{"compound": "the reaction Ru(hfac)2(CO)2* → Ru(hfac)2(CO)* + CO* on Ru(0001) precovered with 23.9 B per nm²", "system": "1.59 nm² cell, hfac: hexafluoroacetylacetonate", "method": "harmonic transition-state theory on RPBE//rev-vdW-DF2", "remark": "the barrier may be too high, as the path starts above the reactants' lowest state; the search may have missed a lower arrangement of the layer; may be too fast, as any rise to the separated fragments isn't counted", "log10 of the reaction probability per incident gas molecule at 300 °C": -30.2}
{"compound": "dissociation of adsorbed SiCl₄ into adsorbed SiCl₃ and Cl on Br-covered, Si-terminated tetragonal MoSi₂(112) (6.5 Br nm⁻²)", "system": "slab cell with a surface area of 1.24 nm²", "method": "harmonic transition-state theory on r2SCAN+rVV10//rev-vdW-DF2", "remark": "the same calculation in rev-vdW-DF2 missed its lab check on clean surfaces' barriers; the layer has a lower arrangement that the search missed; the surface itself rearranges; the layer rearranges into a higher form than its reference, and a lower one may exist; may be too fast, as any rise to the separated fragments isn't counted", "base-10 logarithm of the reaction probability per incident gas molecule at 300 °C, if not blocked by the layer": -18.9}
{"compound": "reaction PtCl2(CO)2* → PtCl2(CO)* + CO* on Si-terminated PtSi(011) (axes b < a < c) precovered with 5.7 I per nm²", "system": "slab cell with a surface area of 1.58 nm²", "method": "harmonic transition-state theory on rev-vdW-DF2", "remark": "this method missed its lab check on clean surfaces' barriers; the surface itself rearranges; the layer rearranges into a higher form than its reference, and a lower one may exist; getting through the layer probably has a higher barrier; only an estimate, as no saddle converged; may be too fast, as any rise to the separated fragments isn't counted", "base-10 logarithm of the reaction probability per incident gas molecule at 300 °C, if not blocked by the layer": -11.4}
{"compound": "surface reaction SiH(CH₃)₃_ads → Si(CH₃)₃_ads + H_ads on Mo(110) with 7.1 × 10¹⁴ cm⁻² of preadsorbed CH₃", "system": "slab cell with a surface area of 1.12 nm²", "method": "harmonic transition-state theory on rev-vdW-DF2", "remark": "this method missed its lab check on clean surfaces' barriers; any barrier to entering the layer is left out; may be too fast, as any rise to the separated fragments isn't counted", "base-10 logarithm of the reaction probability per incident gas molecule at 300 °C, if not blocked by the layer": -6.2}
{"compound": "the reaction Al(C2H5)3* → Al(C2H5)2* + C2H5* on Al/Ni-terminated NiAl(110) precovered with 2.1 PF3 per nm²", "system": "0.94 nm² cell", "method": "harmonic transition-state theory on RPBE//rev-vdW-DF2", "remark": "may be too fast, as any rise to the separated fragments isn't counted", "base-10 logarithm of the reaction probability per incident gas molecule at 300 °C, if not blocked by the layer": -13.7}
{"compound": "dissociation of adsorbed SiClF₃ into adsorbed SiF₃ and Cl on F-covered, Si-terminated tetragonal WSi₂(112) (9.6 F nm⁻²)", "system": "slab cell with a surface area of 1.24 nm²", "method": "harmonic transition-state theory on r2SCAN+rVV10//rev-vdW-DF2", "remark": "the same calculation in rev-vdW-DF2 missed its lab check on clean surfaces' barriers; the barrier may be too high, as the path starts above the reactants' lowest state; the surface itself rearranges; the layer rearranges into a higher form than its reference, and a lower one may exist; may include a further rebuilding of the surface", "base-10 logarithm of the reaction probability per incident gas molecule at 300 °C, if not blocked by the layer": -20.5}
{"compound": "reaction SiO* → O* + Si* on Si-terminated Mo3Si(110) precovered with 11.8 O per nm²", "system": "slab cell with a surface area of 1.35 nm²", "method": "harmonic transition-state theory on r2SCAN+rVV10//rev-vdW-DF2", "remark": "the same calculation in rev-vdW-DF2 missed its lab check on clean surfaces' barriers; the layer has a lower arrangement that the search missed; the barrier may be too high, as the path starts above the reactants' lowest state; the saddle has no imaginary mode on a rigid slab; the surface itself rearranges; the layer rearranges into a higher form than its reference, and a lower one may exist; any barrier to entering the layer is left out", "base-10 logarithm of the reaction probability per incident gas molecule at 300 °C, if not blocked by the layer": 0.0}
{"compound": "the reaction SiH4* → SiH3* + H* on Si-terminated NiSi2(111) precovered with 7.8 CO per nm²", "system": "1.15 nm² cell", "method": "harmonic transition-state theory on RPBE//rev-vdW-DF2", "remark": "the layer has a lower arrangement that the search missed; counts from the reactant's rearranged layer; the top may be too high, as its layer is in a higher form than the reactant's; the layer is metastable; only an estimate, as no saddle converged", "base-10 logarithm of the reaction probability per incident gas molecule at 300 °C, if not blocked by the layer": -13.1}